Computed values

Ir/Ir(111), single adatom at an A-type step
functional: PBEsol
remark: the same calculation in r2SCAN+rVV10 missed its lab check on metal adatoms
E_ads at the step foot (vs. free atom, negative = bound): -7.881 eV

gaseous 4-FC6H4NH2, name: 4-fluoroaniline
functional: ωB97X-D3(BJ)
zero-point energy: 2.997 eV

hexagonal elemental ruthenium (#194), shear plane (10-10), shear direction [-12-10], remaining stresses zero
functional: r2SCAN
lowest phonon frequency on a small supercell's q-grid at shear strain γ = 10.5% (zone-center acoustic modes omitted, negative for an unstable mode): 1.58 THz

Li-P co-doped wurtzite AlN with 8.33% Li and 8.33% P on the cation sites, zero stress, one Al₄₀Li₄P₄N₄₈ special quasirandom structure (SQS)
functional: HSE06
remark: the same calculation in r2SCAN+rVV10 missed its lab check
piezoelectric coupling coefficient kt^2: 5.1 %

amorphous InGaZnO4 (cooled at 3 K/ps), O atom (bonded to 1 In and 2 Zn; 2.98 Å from the defect) at interstitial H (charge +1; as a hydroxyl; nearest metals Ga at 2.4 Å, In at 2.6 Å, Zn at 2.7 Å, Zn at 2.7 Å and Ga at 2.9 Å)
functional: LAK on r2SCAN geometries
remark: such values missed their lab check; a learned potential made the glass; the sign means little, as η is near 1
¹⁷O quadrupole coupling constant (C_Q): -4.64 MHz

a single Mo adatom on bare RuO2(110), unreacted with the surface
functional: PBEsol
remark: the same calculation in r2SCAN+rVV10 missed its lab check; includes a change of the slab's own moment; rests on an intact structure that is metastable against reacting with the surface; the slab's magnetism may be an artefact
energy gain on adsorption of an isolated atom, E(slab) + E(free atom) − E(adatom/slab): 5.42 eV

amorphous SiO₂ with 4.1×10¹⁴ OH/cm², reaction OH* + Si(OH)(OtBu)3 → C12H27O4Si* + H2O (Si(OH)(OtBu)3 = tris(tert-butoxy)(hydroxy)silane), lateral cell area 1.45 nm², under 10 Pa of gas
functional: transition-state theory on rev-vdW-DF2//r2SCAN+rVV10
remark: this method missed its lab check on sticking probabilities; one patch of a glass that a learned potential made; the slab has a lower form; with estimated vibrations
Arrhenius activation energy for reaction from the adsorbed state (250 °C): 1.43 eV
log k (base 10, k in s⁻¹) for the surface reaction from the adsorbed state at 250 °C: -1.1
log10(k_−1/s⁻¹) for the reverse step at 250 °C: -0.7
log10 of the reaction probability at 250 °C: -7.8

hydrogenated a-SiCN containing 39 atom % H (Si₃₆N₂₂C₂₈H₅₄ supercell), reaction Si-C + HF → Si-F + H-C of one molecule with one Si-C bond, for one 1.87 Å bond chosen for a low-energy transition state, attacked Si bonded to 4 C, leaving C bonded to 1 H and 3 Si at 85°, 104° and 123° to that bond
functional: transition-state theory on r2SCAN+rVV10
remark: not checked against measurements; the glass is a bond-switching model; no tunnelling or back reaction
lg A at 25 °C (prefactor A in s⁻¹, incl. ZPVE contribution): 14.5
log10 of the rate constant in s⁻¹ from the pre-reaction complex at 400 °C: 5.0
log10(r/s⁻¹) for the per-bond rate r at 400 °C and an equilibrium gas pressure of 1 bar: 2.3
lg A at 400 °C (prefactor A in s⁻¹, incl. ZPVE contribution): 13.4
log10 of the rate constant in s⁻¹ from the pre-reaction complex at 900 °C: 8.3
log10(r/s⁻¹) for the per-bond rate r at 900 °C and an equilibrium gas pressure of 1 bar: 3.9

gas-phase reaction Mo(NEt2)6 → Mo(NHEt)(NEt2)5 + C2H4
functional: ωB97M-V//PBE0-D3(BJ)
remark: not checked against measurements; a species has a lower, rearranged form
ΔH(298 K) of reaction: 41.3 kJ/mol
Gibbs energy change on reaction at 298 K and 1 bar: -15 kJ/mol
Gibbs energy change on reaction at 500 K and 1 bar: -54 kJ/mol
Gibbs energy change on reaction at 700 K and 1 bar: -91 kJ/mol

clean Ge(100)-p(2×2) with buckled dimers, C atom (bonded to H, N and C; one of 2 alike) of intact adsorbed pyridine, areal coverage of 0.78 per square nanometer
functional: r2SCAN ΔSCF on r2SCAN+rVV10 geometries
remark: not checked against measurements; less sure, as electrons probably drifted into a level that the hole pulls down
core-level C 1s binding-energy shift (relative to C bonded to H, N and C in gaseous pyridine): -0.70 eV
final-state (screening) part of the C 1s shift (relative to C bonded to H, N and C in gaseous pyridine): -2.65 eV

(111)-oriented silicon with its outermost atoms capped 1:1 by CH₃, surface Si atom (bonded to 3 Si, and to O of the adsorbate; 2.0 Å below the adsorbate-free surface's top heavy atom) beside reacted CO2 (turned into C2H3O2 (with CH3 from the slab, on Si)), areal coverage of 0.87 per square nanometer
functional: r2SCAN ΔSCF on r2SCAN+rVV10 geometries
remark: other products may be lower
Si 2p3/2 core-electron binding energy (CEBE) from the adsorbate-free substrate's vacuum level on a scale anchored to one measured line: 104.13 eV
binding energy offset of the silicon 2p3/2 photoemission peak from the substrate's own peak: 1.08 eV
initial-state Si 2p3/2 chemical shift referenced to the substrate signal: 0.81 eV
final-state relaxation term in BE(Si 2p3/2) − BE(substrate Si 2p3/2): 0.27 eV

Hf substituting for one Si atom at a depth of 5.1 Å in Si-terminated PtSi(011), axis convention b < a < c
functional: r2SCAN+rVV10 on rescaled rev-vdW-DF2 geometries
remark: the same calculation in rev-vdW-DF2 missed its lab check on pure metals
substitutional formation energy E_form (Hf supplied by solid hafnium, Si removed to solid silicon): 0.13 eV